Calculated properties

* PtMnBaO6 (P312): DFT-r2SCAN gap slope with pressure -4.5 meV/GPa, theoretical gap slope with log volume 0.42 eV, theoretical least direct gap slope with log volume 0.03 eV, log moment slope with log volume 0.52, hydrostatic bulk modulus 93.7 GPa
* Bi2GaNi7As2 (I4/mmm): DFT-r2SCAN mean Bader charge (Ni) -0.08 e, mean Bader charge (Ga) 0.42 e, mean Bader charge (Bi) 0.26 e, mean Bader charge (As) -0.19 e